{"formula": "ordered Hf0.5Zr0.5O2", "sg": "P2_1/m", "case": "on the lattice of HfTiO4", "xc": "HSE06", "calculated minimum vertical band gap [eV]": 6.398}
{"formula": "MgTiRhGa", "sg": "F-43m", "xc": "LDA", "average electron effective mass [m₀]": 1.62}
{"formula": "Br4Cs3Fr", "sg": "Cmmm", "case": "-2.25% biaxial strain in the (010) plane", "xc": "DD-RSH-CAM", "calculated energy band gap [eV]": 7.4}
{"formula": "ordered InP0.4As0.6", "sg": "I-4m2", "xc": "LDA", "average volume per atom [Å^3/atom]": 26}
{"formula": "ordered InP0.5Sb0.5", "sg": "C2/m", "xc": "HSE06", "calculated energy band gap [eV]": 0.0}
{"formula": "MoPt", "sg": "Pmma", "case": "-1% uniaxial strain along [001]", "xc": "r2SCAN", "remark": "without LO-TO splitting", "highest phonon wavenumber at q = 0 (without LO–TO splitting) [cm^-1]": 228}
{"formula": "AsCu3S4", "sg": "P-43m", "case": "+1% biaxial strain in the (111) plane", "xc": "PET-MAD-S 1.6 (machine-learned potential)", "strain energy per atom [meV/atom]": 1.813, "mean in-plane stress σ_∥ (positive = tensile) [GPa]": 1.522}
{"formula": "Ga2MgTi", "sg": "P4/mmm", "xc": "r2SCAN", "formation energy from the elements [eV/atom]": -0.4}